Simulation summary

crystal & system & functional & remark & calculated electronic gap of the cell at k = 0 before the gas molecule enters [eV] & calculated cell bandgap at the Γ point with the molecule adjacent, prior to reaction [eV] \\
\hline
amorphous Na2Si2O5 & reaction Si-O + H2O → Si-OH + H-O of one molecule with one Si-O bond, at one 1.57 Å bond picked for a low transition state, with the attacked Si bonded to 4 O, and the leaving O to 1 Si and 3 Na at angles of 92°, 100° and 147° to the bond & PBE0-D3(BJ) on r2SCAN+rVV10 geometries & a learned potential made the glass & 5.85 & 5.92 \\